According to GFN1-xTB (tight binding), B₅N₄P in I4̄m2 has a bulk modulus of 315 GPa.

At the Stillinger-Weber (force field) level, Hg3SSe2 in Cmc21 shows a bulk modulus of 57 GPa.

According to PBEsol, GaS₂SbTe in Cc has a bulk modulus of 16 GPa.

At the PBEsol level, Al₃AsInP₂Sb in Cm shows a bulk modulus of 68 GPa.